Calculations on tetragonal Zr-W-Mo compound ZrW4Mo5 in P4/mmm with r2SCAN meta-GGA yield a formation enthalpy of -0.02 eV per atom.
Calculations on cubic Fr2Se (francium selenide) in Fm-3m with r2SCAN meta-GGA yield a formation enthalpy of -1.20 eV per atom.
With HSE06 hybrid DFT, we obtain for SrFeRhAs2 in I-4m2 (remark: doubtful: it includes the strain energy of another functional's geometry) a formation enthalpy of -0.50 eV per atom.
With HSE06 hybrid DFT, we obtain for monoclinic Li-Al-Pt-Pd compound Li2AlPt3Pd6 in C2/m a formation enthalpy of -0.50 eV per atom.
With r²SCAN+D3(BJ)+SOC, we obtain for TiNb2N3 in P-6m2 (remark: doubtful: it includes the strain energy of another functional's geometry) a formation enthalpy of -1.48 eV per atom.
With GGA-PBEsol, we obtain for cubic Cr-Pd-Rh compound Cr12PdRh3 in Fm-3 a formation enthalpy of 0.09 eV per atom.
With SevenNet-l3i5 (machine-learned potential), we obtain for FePt5 in C2/m a formation enthalpy of -0.04 eV per atom.
With MACE-MPA-0 (machine-learned potential), we obtain for CuAg2InTiSe4 in P-42m a formation enthalpy of -0.46 eV per atom.
With PET-OMAD-S (machine-learned potential), we obtain for trigonal Nb-Ru compound Nb2Ru in P-3m1 a formation enthalpy of -0.21 eV per atom.
Calculations on tetragonal RhLaBN in P4/nmm with PET-OMAD-S (machine-learned potential) yield a formation enthalpy of -1.06 eV per atom.
With mBEEF, we obtain for orthorhombic SrAl2O4 (strontium monoaluminate) in Ama2 (remark: doubtful: it includes the strain energy of another functional's geometry) a formation enthalpy of -3.39 eV per atom. In the lab, SrAl2O4 (P21) shows a formation enthalpy of -2338.9 kJ/mol (298 K).
Calculations on hexagonal U2Co3Ge (uranium cobalt germanide) in P63/mmc with r2SCAN meta-GGA (remark: doubtful) yield a formation enthalpy of -0.31 eV per atom.
Calculations on Ca2ZrO4 in Pbam with GGA-PBEsol yield a formation enthalpy of -3.30 eV per atom.
Calculations on tetragonal TaGeSb in P4/nmm with mBEEF (remark: doubtful: it includes the strain energy of another functional's geometry) yield a formation enthalpy of -0.21 eV per atom.
Calculations on monoclinic Ta4TiVO12 (tantalum titanium vanadium oxide) in Cm with BEEF-vdW (remark: doubtful: it includes the strain energy of another functional's geometry) yield a formation enthalpy of -2.74 eV per atom.
With rVV10, we obtain for orthorhombic Hg2Cd2S2SeTe in Amm2 (remark: doubtful: it includes the strain energy of another functional's geometry) a formation enthalpy of -0.33 eV per atom.
Calculations on trigonal SnNi2Se3 (tin nickel selenide) in P-3m1 with r2SCAN meta-GGA yield a formation enthalpy of -0.33 eV per atom.
Calculations on Co3RhAs4P4 in P1 with r2SCAN meta-GGA yield a formation enthalpy of -0.48 eV per atom.
Calculations on tetragonal Nb-Cu-Zn compound NbCu2Zn3 in P4/mmm with r2SCAN meta-GGA yield a formation enthalpy of -0.12 eV per atom.
With SevenNet-0 (machine-learned potential), we obtain for Sc3CoAg2 in Cmmm a formation enthalpy of -0.33 eV per atom.
With MS2, we obtain for SrScAgTe3 in P21/m (remark: doubtful: it includes the strain energy of another functional's geometry) a formation enthalpy of -1.20 eV per atom.
Calculations on YAgS2 in C2/m with r2SCAN meta-GGA yield a formation enthalpy of -1.59 eV per atom.
Calculations on Ga4N2PAs in Cm with r²SCAN+D4 (remark: doubtful: it includes the strain energy of another functional's geometry) yield a formation enthalpy of -0.25 eV per atom.
With r2SCAN meta-GGA, we obtain for monoclinic CuBi2S4 (copper bismuth sulfide) in C2/m a formation enthalpy of -0.33 eV per atom.
Calculations on tetragonal Hf2NbGe (hafnium niobium germanide) in P4/mmm with MACE-MPA-0 (machine-learned potential) yield a formation enthalpy of -0.37 eV per atom.
With GGA-PBEsol, we obtain for Al5N3As2 in C2 a formation enthalpy of -0.83 eV per atom.
With HSE06 hybrid DFT, we obtain for triclinic Mg6Y4Si3Ge in P1 (remark: doubtful: it includes the strain energy of another functional's geometry) a formation enthalpy of -0.51 eV per atom.
With GGA-PBEsol, we obtain for monoclinic Ni2Pd2Ru4Si7Ge in Cm a formation enthalpy of -0.59 eV per atom.
Calculations on tetragonal Nb-Ru-Cu compound Nb3Ru4Cu in I4/mmm with HSE06 hybrid DFT (remark: doubtful: it includes the strain energy of another functional's geometry) yield a formation enthalpy of -0.41 eV per atom.
Calculations on cubic HfCa6Se2S6 in Fm-3m with LAK (remark: doubtful: it includes the strain energy of another functional's geometry) yield a formation enthalpy of -2.26 eV per atom.
With GGA-PBEsol, we obtain for SmCrO4 in I41/amd a formation enthalpy of -2.56 eV per atom.
With optB86b-vdW, we obtain for orthorhombic TiNb2Si6 (titanium niobium silicide) in C222 (remark: doubtful: it includes the strain energy of another functional's geometry) a formation enthalpy of -0.56 eV per atom.